Calculated properties

Calculations on AlMn3Cr2 [P4/mmm] (-1.5% biaxial strain in the (001) plane) with MACE-MPA-0 (machine-learned potential) yield a lowest optical phonon frequency at Γ (imaginary shown as negative) of 124.5 cm-1.
With r2SCAN meta-GGA, we obtain for NbNi2 [Cmcm] (-0.8% biaxial strain in the (001) plane) a lowest optical phonon frequency at Γ (imaginary shown as negative) of 58.92 cm-1.
With HSE06+D3(BJ), we obtain for LiS8 [P-1] (at 4.5 GPa) a lowest optical phonon frequency at Γ (imaginary shown as negative) of -55.92 cm-1.
With r2SCAN meta-GGA, we obtain for RbSeO4 [P-1] (remark: doubtful: it relaxed to a cell whose proportions differ from the given one's by over 8%) a lowest optical phonon frequency at Γ (imaginary shown as negative) of 40.91 cm-1.
With PET-OMat-S (machine-learned potential), we obtain for B5N2PAs2 [Cm] a lowest optical phonon frequency at Γ (imaginary shown as negative) of 145.4 cm-1.
With PET-OMat-S (machine-learned potential), we obtain for Zn6Nb2Sc [P6/mmm] a lowest optical phonon frequency at Γ (imaginary shown as negative) of 91.94 cm-1.
With MACE-MPA-0 (machine-learned potential), we obtain for Al3MnTiHf2 [P6mm] (+2% uniaxial strain along [11-20]) a lowest optical phonon frequency at Γ (imaginary shown as negative) of 100.7 cm-1.
Calculations on Al5N2P2As [R3m] (-2% uniaxial strain along [1-100]) with GGA-PBEsol yield a lowest optical phonon frequency at Γ (imaginary shown as negative) of 47.82 cm-1.
Calculations on SrSbNO2 [Ima2] with r2SCAN meta-GGA yield a lowest optical phonon frequency at Γ (imaginary shown as negative) of -43.17 cm-1.
With GGA-PBEsol, we obtain for Ga7P2As2Sb3 [I-4m2] a lowest optical phonon frequency at Γ (imaginary shown as negative) of 40.20 cm-1, a κl,avg (300 K) of 14.72 W/m-K, a κL perpendicular to c at room temperature of 17.70 W/m-K and a directionally averaged lattice thermal conductivity at room temperature without isotope scattering of 14.99 W/m-K.
Calculations on Zn2HgMgS4 [R3m] (+2.4% biaxial strain in the (0001) plane, other dimensions held) with GGA-PBEsol yield a lowest optical phonon frequency at Γ (imaginary shown as negative) of 33.33 cm-1.
With r2SCAN meta-GGA, we obtain for FeCu3Si6N6 [P-31m] a lowest optical phonon frequency at Γ (imaginary shown as negative) of -68.91 cm-1.
Calculations on Ru2YSiP [I4mm] (on the lattice of YFe2SiP) with GGA-PBEsol yield a lowest optical phonon frequency at Γ (imaginary shown as negative) of 181.2 cm-1.
Calculations on Na2HgSiS3Se [Cm] with r2SCAN meta-GGA yield a lowest optical phonon frequency at Γ (imaginary shown as negative) of 48.04 cm-1, an average ε∞ of 5.179 and a polarization-averaged long-wavelength refractive index of 2.276.
Calculations on Bi4O7 [P-1] (+1% biaxial strain in the (001) plane) with GGA-PBEsol yield a lowest optical phonon frequency at Γ (imaginary shown as negative) of 42.43 cm-1.
With HSE06 hybrid DFT, we obtain for RbAuH2I4 [I222] a lowest optical phonon frequency at Γ (imaginary shown as negative) of -76.04 cm-1.
With HSE12, we obtain for HgBr3 [C2] (remark: doubtful: it relaxed to a cell whose proportions differ from the given one's by over 8%) a lowest optical phonon frequency at Γ (imaginary shown as negative) of 12.45 cm-1.
Calculations on RbK4AuP2 [R-3m] with HSE06 hybrid DFT yield a lowest optical phonon frequency at Γ (imaginary shown as negative) of 43.78 cm-1.
Calculations on Au2YSi2 [I4/mmm] (+4.5% shear strain between [110] and [001]) with r2SCAN meta-GGA yield a lowest optical phonon frequency at Γ (imaginary shown as negative) of 45.31 cm-1.
With HSE06 hybrid DFT, we obtain for Al2ZnW [I-4m2] (at 15 GPa) a lowest optical phonon frequency at Γ (imaginary shown as negative) of 160.7 cm-1.
With HISS, we obtain for AgFeO2 [I-42d] a lowest optical phonon frequency at Γ (imaginary shown as negative) of 59.24 cm-1.
With DFT-LDA, we obtain for InPd2Au [P4/mmm] a lowest optical phonon frequency at Γ (imaginary shown as negative) of 103.7 cm-1.
Calculations on Sc2MgGeO6 [R3] with GGA-PBEsol yield a lowest optical phonon frequency at Γ (imaginary shown as negative) of 201.4 cm-1, an average ε∞ of 4.341, a polarization-averaged long-wavelength refractive index of 2.083 and a birefringence (ne − no) of -0.057.
Calculations on Bi2Sc6SbS3 [C2/m] (+1.6% uniaxial strain along [010]) with r2SCAN meta-GGA yield a lowest optical phonon frequency at Γ (imaginary shown as negative) of 74.73 cm-1.
With r2SCAN meta-GGA, we obtain for Ca2LaO3 [P-3m1] a lowest optical phonon frequency at Γ (imaginary shown as negative) of 116.4 cm-1.
With r2SCAN meta-GGA, we obtain for Al3CoSc3Ge2 [P-62m] a lowest optical phonon frequency at Γ (imaginary shown as negative) of 173.2 cm-1.
Calculations on Ga3VZr2 [R-3m] with HSE06 hybrid DFT yield a lowest optical phonon frequency at Γ (imaginary shown as negative) of 94.64 cm-1.
Calculations on Ga2CdSe4 [P-42m] (on the lattice of ZnGa2Se4) with HSE06 hybrid DFT yield a lowest optical phonon frequency at Γ (imaginary shown as negative) of 59.38 cm-1.
With r2SCAN meta-GGA, we obtain for In2AlRbI6 [R3] a lowest optical phonon frequency at Γ (imaginary shown as negative) of 24.56 cm-1, an average ε∞ of 4.243 and a polarization-averaged long-wavelength refractive index of 2.060.
Calculations on Sn2NiRhCa [I-4m2] with GGA-PBEsol yield a lowest optical phonon frequency at Γ (imaginary shown as negative) of 62.77 cm-1.
Calculations on Ni2Si [P-62m] with r2SCAN meta-GGA yield a lowest optical phonon frequency at Γ (imaginary shown as negative) of 151.3 cm-1.
Calculations on SrZrPd2 [P4/mmm] (-0.5% biaxial strain in the (001) plane) with PET-OMAD-S (machine-learned potential) yield a lowest optical phonon frequency at Γ (imaginary shown as negative) of 68.13 cm-1.